{"compound": "SrBiCuSe3", "space_group": "No. 11", "method": "r2SCAN+rVV10", "valence-band separation Ev1 − Ev2 [eV]": 0.25}
{"compound": "Cs2LiGaBi2", "space_group": "No. 72", "method": "r2SCAN+rVV10", "valence-band separation Ev1 − Ev2 [eV]": 0.09}
{"compound": "Fr2Pb2O3", "space_group": "I213", "method": "r2SCAN+rVV10", "valence-band separation Ev1 − Ev2 [eV]": 0.88}
{"compound": "Sr4GeP4", "space_group": "P42/nmc", "method": "r2SCAN+rVV10", "valence-band separation Ev1 − Ev2 [eV]": 0.00}